At the DFT (r2SCAN) level, Zr substituting for Y (6-fold site) in Y7FeI12 in R-3 (1 in 14) shows a lattice parameter a of 15.60 Å, a c-axis length of 10.64 Å, an average distance from the dopant site to its 6 nearest neighbors of 2.999 Å and a per-atom volume change ΔV/V_0 of -1.356 %.

At the DFT (LDA) level, RbKCl2(110) in Fm-3m, cubic (film 10.8 angstroms in thickness) shows a theoretical band gap E_g of 4.04 eV.

At the DFT (r2SCAN) level, neutral antisite Cu on the U sublattice in UCu5 in F-43m, cubic (supercell of 24 atoms) shows a N(E) within ~0.4 eV of E_F of 0.611 states/eV per atom, a spin polarization near the Fermi level of 34.25 % and a highest spin magnetic moment among all atomic sites of 2.143 μ_B.

According to DFT (PBEsol), a neutral Si vacancy (site 7 of 7) in SnSi7C2 in Cm (30-atom cell) has a N(E) within ~0.4 eV of E_F of 0.154 states/eV per atom.

At the HSEsol level, SrCF(010) in C2/m, monoclinic (film 8.1 angstroms in thickness) shows an electron affinity (EA) of 0.95 eV.

At the DFT (PBEsol) level, NbIrIn(10-10) in P-62m, hexagonal (film 13.3 angstroms in thickness) shows a theoretical band gap E_g of 0.00 eV.

At the DFT (PBEsol) level, a neutral F vacancy in Ba2F2BrI in P4mm (24-atom cell, from the pure elements) shows an energy of formation of 6.21 eV.

At the PET-MAD-S 1.6 (machine-learned potential) level, Nb2V3Al in P63/mmc (remark: without LO-TO splitting) shows a highest optical phonon frequency at Γ of 412 1/cm.